Q: What does r²SCAN give for Mg₃Ni (P4₂/mnm, tetragonal)?
A: The ε_2 at 0.5 eV excluding the intraband (Drude) term is 99, the ε_2 at 0.75 eV excluding the intraband (Drude) term is 56, the ε_2 at 1 eV excluding the intraband (Drude) term is 24, the ε_2 at 1.25 eV excluding the intraband (Drude) term is 17, the ε_2 at 1.5 eV excluding the intraband (Drude) term is 18 and the ε_2 at 2 eV excluding the intraband (Drude) term is 18.

Task: estimate the r²SCAN result for Sc₄Ir₃Pt (P4/mmm, tetragonal).
Answer: ε_2 at 3 eV excluding the intraband (Drude) term 6.7 and ε_2 at 5 eV excluding the intraband (Drude) term 18

Q: What does r²SCAN give for ScVRu₂ (P4/mmm, tetragonal)?
A: The ε_2 at 3 eV excluding the intraband (Drude) term is 28 and the ε_2 at 5 eV excluding the intraband (Drude) term is 13.

Task: estimate the r²SCAN result for Sr2Zn7Ga (P-4m2).
Answer: ε_2 at 0.5 eV excluding the intraband (Drude) term 75, ε_2 at 0.75 eV excluding the intraband (Drude) term 31, ε_2 at 1 eV excluding the intraband (Drude) term 31, ε_2 at 1.25 eV excluding the intraband (Drude) term 26, ε_2 at 1.5 eV excluding the intraband (Drude) term 22 and ε_2 at 2 eV excluding the intraband (Drude) term 17

Q: What does r²SCAN give for Sc₂Ge₅ (Pmmn, orthorhombic)?
A: The ε_2 at 0.5 eV excluding the intraband (Drude) term is 85, the ε_2 at 0.75 eV excluding the intraband (Drude) term is 61, the ε_2 at 1 eV excluding the intraband (Drude) term is 45, the ε_2 at 1.25 eV excluding the intraband (Drude) term is 34, the ε_2 at 1.5 eV excluding the intraband (Drude) term is 32 and the ε_2 at 2 eV excluding the intraband (Drude) term is 22.

Task: estimate the r²SCAN result for CaNiGe (P4/nmm).
Answer: ε_2 at 0.5 eV excluding the intraband (Drude) term 59, ε_2 at 0.75 eV excluding the intraband (Drude) term 21, ε_2 at 1 eV excluding the intraband (Drude) term 7.0, ε_2 at 1.25 eV excluding the intraband (Drude) term 7.6, ε_2 at 1.5 eV excluding the intraband (Drude) term 12 and ε_2 at 2 eV excluding the intraband (Drude) term 13

Task: estimate the r²SCAN result for Sc₄GeN₃ (P6₃/mmc, hexagonal).
Answer: ε_2 at 0.5 eV excluding the intraband (Drude) term 29, ε_2 at 0.75 eV excluding the intraband (Drude) term 27, ε_2 at 1 eV excluding the intraband (Drude) term 25, ε_2 at 1.25 eV excluding the intraband (Drude) term 25, ε_2 at 1.5 eV excluding the intraband (Drude) term 18 and ε_2 at 2 eV excluding the intraband (Drude) term 7.0

Task: estimate the r²SCAN result for Nb₃V₈Ru (R3m, rhombohedral).
Answer: ε_2 at 3 eV excluding the intraband (Drude) term 20 and ε_2 at 5 eV excluding the intraband (Drude) term 13

Q: What does r²SCAN give for NbAuZn₄ (P6/mmm, hexagonal)?
A: The ε_2 at 0.5 eV excluding the intraband (Drude) term is 29, the ε_2 at 0.75 eV excluding the intraband (Drude) term is 25, the ε_2 at 1 eV excluding the intraband (Drude) term is 20, the ε_2 at 1.25 eV excluding the intraband (Drude) term is 20, the ε_2 at 1.5 eV excluding the intraband (Drude) term is 18 and the ε_2 at 2 eV excluding the intraband (Drude) term is 13.

Task: estimate the r²SCAN result for Nb₄ZnC₂ (Cmcm, orthorhombic).
Answer: ε_2 at 0.5 eV excluding the intraband (Drude) term 61, ε_2 at 0.75 eV excluding the intraband (Drude) term 51, ε_2 at 1 eV excluding the intraband (Drude) term 33, ε_2 at 1.25 eV excluding the intraband (Drude) term 26, ε_2 at 1.5 eV excluding the intraband (Drude) term 24 and ε_2 at 2 eV excluding the intraband (Drude) term 21

Q: What does r²SCAN give for BaMg6Si2 (P4/mmm)?
A: The ε_2 at 0.5 eV excluding the intraband (Drude) term is 38, the ε_2 at 0.75 eV excluding the intraband (Drude) term is 32, the ε_2 at 1 eV excluding the intraband (Drude) term is 31, the ε_2 at 1.25 eV excluding the intraband (Drude) term is 25, the ε_2 at 1.5 eV excluding the intraband (Drude) term is 28 and the ε_2 at 2 eV excluding the intraband (Drude) term is 26.

Q: What does r²SCAN give for ZrNbNiP (P2₁/m, monoclinic)?
A: The ε_2 at 0.5 eV excluding the intraband (Drude) term is 46, the ε_2 at 0.75 eV excluding the intraband (Drude) term is 33, the ε_2 at 1 eV excluding the intraband (Drude) term is 27, the ε_2 at 1.25 eV excluding the intraband (Drude) term is 21, the ε_2 at 1.5 eV excluding the intraband (Drude) term is 21 and the ε_2 at 2 eV excluding the intraband (Drude) term is 17.

Q: What does r²SCAN+U give for YCu3O4 (Pm-3n)?
A: The ε_2 at 0.5 eV excluding the intraband (Drude) term is 18, the ε_2 at 0.75 eV excluding the intraband (Drude) term is 4.1, the ε_2 at 1 eV excluding the intraband (Drude) term is 2.5, the ε_2 at 1.25 eV excluding the intraband (Drude) term is 0.70, the ε_2 at 1.5 eV excluding the intraband (Drude) term is 0.22 and the ε_2 at 2 eV excluding the intraband (Drude) term is 0.06.

Task: estimate the r²SCAN result for ZrWB2 (Amm2).
Answer: ε_2 at 0.5 eV excluding the intraband (Drude) term 40, ε_2 at 0.75 eV excluding the intraband (Drude) term 46, ε_2 at 1 eV excluding the intraband (Drude) term 43, ε_2 at 1.25 eV excluding the intraband (Drude) term 34, ε_2 at 1.5 eV excluding the intraband (Drude) term 32 and ε_2 at 2 eV excluding the intraband (Drude) term 22

Task: estimate the r²SCAN result for ScMgSb (P4/nmm, tetragonal).
Answer: ε_2 at 3 eV excluding the intraband (Drude) term 12 and ε_2 at 5 eV excluding the intraband (Drude) term 10

Task: estimate the r²SCAN result for ScRu4ZnGa2 (P4/mmm).
Answer: ε_2 at 0.5 eV excluding the intraband (Drude) term 80, ε_2 at 0.75 eV excluding the intraband (Drude) term 48, ε_2 at 1 eV excluding the intraband (Drude) term 29, ε_2 at 1.25 eV excluding the intraband (Drude) term 19, ε_2 at 1.5 eV excluding the intraband (Drude) term 14 and ε_2 at 2 eV excluding the intraband (Drude) term 10